Calculated properties

Within GGA-PBEsol, the band of the bend of SiH bonded to Ge and two Si (2 modes per cell) at the reacting site after the step Si2H6(g) → Si2H5* + H* (at the two atoms of one dimer (bare Si and bare Ge)) on bare Si(001)-2×1 (simulation cell of 2.4 nm²) (remark: the product may have lower forms) is found to have a harmonic wavenumber (intensity-weighted mean) of 581 cm-1. F on O's site next to a vacancy of O in α-quartz SiO2 (P3221) (charge 0, C1 symmetry, local vibrational mode: the only one, mainly a stretch of Si-F, in a phonon gap) was studied in HSE06 at r2SCAN's lattice (remark: its lab check passed, but had no case like this; may lie within the host's longitudinal optical band), where its harmonic wavenumber equals 925 cm-1.